Calculated properties

Calculations on an F atom (bonded to 3 Co of the surface) of reacted CF2 (split into CF (on Co) and F (on Co)) on bare Co(0001) (coverage 1.19 per nm²) with r2SCAN ΔSCF on r2SCAN+rVV10 geometries (remark: its lab check passed, but had no case like this; other products may be lower) yield a F 1s core-level binding energy relative to E_F (calibrated against one experimental peak) of 683.80 eV.

With PBEsol ΔSCF on r2SCAN+rVV10 geometries, we obtain for an F atom (bonded to Si of the surface; one of 3 alike) of reacted NF3 (split into N (on Si) and 3 × F (on Si)) on NH2- and H-passivated Si(100)-2×1 (one of each per dimer, NH2 lining one side of the row and H the other) (areal coverage of 0.85 per square nanometer) (remark: other products may be lower) a F 1s binding energy (referenced to the vacuum level of the adsorbate-free surface, calibrated to one measured line) of 690.24 eV.

With PBEsol ΔSCF on r2SCAN+rVV10 geometries, we obtain for an F atom (bonded to 2 Cu of the surface; F-surface Cu 2.05 to 2.10 Å; one of 2 alike) of reacted SF6 (split into F3S (with no bond to the surface) and 3 × F (on Cu)) on clean Cu(100) (areal coverage of 0.99 per square nanometer) (remark: its lab check passed, but had no case like this; other products may be lower) a F 1s core-level binding energy relative to E_F (calibrated against one experimental peak) of 683.64 eV.

With PBEsol ΔSCF on r2SCAN+rVV10 geometries, we obtain for an F atom (bonded to Ta; F-Ta 1.84 Å) of intact adsorbed TaF5 on bare NiSi(010), in the setting Pnma, whose b is the shortest axis (coverage 0.89 per nm²) (remark: its lab check passed, but had no case like this; the thin slab distorts; the surface is metastable, as it has a lower form; partly dissociated, with a bond stretched by over 18%; at best metastable, as a reacted form is lower) a F 1s core-level binding energy relative to E_F (calibrated against one experimental peak) of 685.67 eV.

Calculations on an added F atom (bonded to 1 Si at 1.69 Å and 1 Ga at 2.06 Å with an angle of 120°; 1.0 Å into the amorphous SiO2 from the interface at the Ga face (0001) of GaN) at an O vacancy with added 2 F (charge 0; 0.9 Å into the amorphous SiO2 from the interface at the Ga face (0001) of GaN) in a stack of SiO2 on the polar faces of GaN with HSE06 ΔSCF (remark: atoms' shifts narrowly missed their lab check; one small model of the interface) yield a F 1s line position on the binding-energy scale (GaN VBM at zero, calibrated to one measured line) of 684.58 eV.

Calculations on an F atom (bonded to B; accepting an H bond from N; one of 2 alike) of intact adsorbed BF3 on (0001) surface of β-Si3N4 with OH and NH coverages of 6.0 and 6.0 nm⁻² (areal coverage of 0.67 per square nanometer) with r2SCAN ΔSCF on r2SCAN+rVV10 geometries (remark: its lab check passed, but had no case like this; the surface is metastable, as it has a lower form; a bond of the surface opens) yield a F 1s binding energy (referenced to the vacuum level of the adsorbate-free surface, calibrated to one measured line) of 690.66 eV.

With HSE06 ΔSCF on r2SCAN+rVV10 geometries, we obtain for an F atom (bonded to Si of the surface; F-surface Si 1.63 Å) of reacted SF6 (split into F4S (with no bond to the surface) and 2 × F (on Si)) on dimerized (100) face of Si0.5Ge0.5, each dimer carrying OH on its silicon atom and H on its germanium atom, with the OH groups zigzagging from side to side along the row (areal coverage of 0.82 per square nanometer) (remark: its lab check passed, but had no case like this; one random arrangement of the alloy; other products may be lower) a F 1s binding energy (referenced to the vacuum level of the adsorbate-free surface, calibrated to one measured line) of 690.10 eV.

With HSE06 ΔSCF, we obtain for an added F atom (bonded to 1 Si at 1.61 Å; 0.7 Å into the amorphous SiO2 from the interface) at a Si dangling bond (backed by three Si, a model of the Pb1 centre) with added F (charge 0; at the interface) in a stack of nitrided SiO2 on (001) silicon (remark: atoms' shifts narrowly missed their lab check; one small model of the interface) a F 1s peak position in binding energy (zero at the Si VBM, one-point experimental calibration) of 685.04 eV.

Calculations on an F atom (bonded to B, and to Hf of the surface; F-B 1.57 Å, F-surface Hf 2.08 Å) of intact adsorbed BF3 on bare m-HfO2(001) surface (areal coverage of 0.95 per square nanometer) with HSE06 ΔSCF on r2SCAN+rVV10 geometries (remark: its lab check passed, but had no case like this; the surface is metastable, as it has a lower form; partly dissociated, with a bond stretched by over 18%; at best metastable, as a reacted form is lower; a bond of the surface opens) yield a F 1s binding energy (referenced to the vacuum level of the adsorbate-free surface, calibrated to one measured line) of 692.51 eV.

With HSE06 ΔSCF on r2SCAN+rVV10 geometries, we obtain for an F atom (in CHF2; bonded to C; one of 2 alike) of reacted CF2 (turned into CHF2 (with H from the slab, on C)) on α-cristobalite SiO2(101) with 4.9 Si-CH3 per nm² (coverage 0.61 per nm²) (remark: its lab check passed, but had no case like this; other products may be lower) a F 1s binding energy (referenced to the vacuum level of the adsorbate-free surface, calibrated to one measured line) of 691.83 eV.

With r2SCAN ΔSCF on r2SCAN+rVV10 geometries, we obtain for an F atom (in C4F6; bonded to C, and to Ti of the surface; F-C 1.32 Å, F-surface Ti 2.55 Å) of reacted hexafluorobutadiene (rearranged) on bare anatase-phase TiO2 (101) substrate (areal coverage of 0.86 per square nanometer) (remark: its lab check passed, but had no case like this; other products may be lower) a F 1s binding energy (referenced to the vacuum level of the adsorbate-free surface, calibrated to one measured line) of 694.35 eV.

Calculations on an F atom (in C5HF6O2; bonded to C; one of 6 alike) of reacted hexafluoroacetylacetone (enol) (split into C5HF6O2 (on Sn) and H (on O)) on clean rutile SnO2(110) surface (areal coverage of 0.78 per square nanometer) with PBEsol ΔSCF on r2SCAN+rVV10 geometries (remark: its lab check passed, but had no case like this; other products may be lower) yield a F 1s binding energy (referenced to the vacuum level of the adsorbate-free surface, calibrated to one measured line) of 693.55 eV.